{"compound": "WS2 with 50% WSe2, doped with 10^19.8 cm⁻³ Nb, grown at 600 °C with anion share 0.7", "method": "VASP (PBEsol with hybrid band edges)", "log₁₀ of the hole density in cm⁻³": 18.82, "supersaturation of the dopant [eV]": -0.231}
{"compound": "WSe2, doped with 10^20.6 cm⁻³ Nb, grown at 1100 °C with anion share 0.75", "method": "Our DFT code (r²SCAN)", "log₁₀ of the hole density in cm⁻³": 20.60, "acceptor ionization energy E_A [eV]": 0.0823, "log10 of the solid solubility limit in atoms/cm³": 21.08, "supersaturation of the dopant [eV]": -0.328}